Computed values

* MnIn2TiO6 (space group R3): HSE06 electronic contribution to the dielectric constant 4.63, n 2.15, optical anisotropy Δn 0.081, below-bandgap Fresnel reflectance 0.133, αe 15.5 Å³ per formula unit
* calcium orthoarsenate (space group R-3m), hole transport: r²SCAN + spin-orbit coupling S (900 K, doping 1e+18 cm⁻³) 866 μV/K, S (900 K, doping 1e+19 cm⁻³) 668 μV/K, S (900 K, doping 1e+20 cm⁻³) 469 μV/K, S (900 K, doping 1e+21 cm⁻³) 273 μV/K
* Zr3Ni4Sb2As2 (space group I-42m), at 600 K: r2SCAN frequency at 50% cumulative lattice thermal conductivity for 100 nm grains 73 cm-1, frequency at 90% cumulative lattice thermal conductivity for 100 nm grains 171 cm-1
* TbSnGe (space group Cmcm): r2SCAN superconducting gap parameter Δ without local 4f moments 0.11 meV, London magnetic penetration depth with 4f moments neglected 46 nm, SC coherence length (4f electrons treated as nonmagnetic) 980 nm, γ (with electron-phonon mass enhancement) 4.3 mJ/(K² mol of formula units), spin-summed density of states at the Fermi energy 0.41 per eV per atom, intraband plasma frequency Ωp 5.3 eV
* SrCo2F6 (space group P-31m): r²SCAN+U upper limit of the phonon spectrum 477 cm-1, maximum longitudinal phonon frequency at the Gamma point 477 cm-1, first moment of the normalized phonon density of states 245 cm-1, Debye temperature θD from the average phonon frequency 469 K, width of the largest phonon bandgap 0 cm-1, E_ZPE 45.5 meV atom⁻¹
* Ca4Al2(CO3)(OH)12·5H2O (space group P1): r²SCAN and r²SCAN+rVV10 (remark: signs depend on the cell's orientation) linear EO (Pockels) coefficient r23 0.08 pm/V, linear EO (Pockels) coefficient r31 0.08 pm/V, linear EO (Pockels) coefficient r62 0.07 pm/V, linear EO (Pockels) coefficient r51 -0.06 pm/V, linear EO (Pockels) coefficient r21 -0.04 pm/V, linear EO (Pockels) coefficient r41 -0.03 pm/V
* CaLaCrTiO6 (space group Pc): r²SCAN+U and HSE06 electronic contribution to the dielectric constant 4.95, vibrational part of the static dielectric constant 22.9, n 2.23, optical anisotropy Δn 0.009, below-bandgap Fresnel reflectance 0.144, αe 15.6 Å³ per formula unit
* Sr3Ga3Ge2SbO14 (space group P321): r2SCAN (remark: signs depend on the cell's orientation) SHG coefficient d11 -1.20 pm/V